Simulation summary

rev-vdW-DF2 gives TaI5 on Al-precovered (17.2 nm⁻²), Al-terminated Al3Ta(110) (lateral cell area: 1.4 nm²) (remark: the surface itself rearranges) a smallest bond length between Ta of the adsorbate and Al of the surface of 2.73 angstrom, a smallest bond length between I of the adsorbate and Al of the surface of 2.84 angstrom and a largest Ta-I bond length inside the adsorbate of 3.03 angstrom.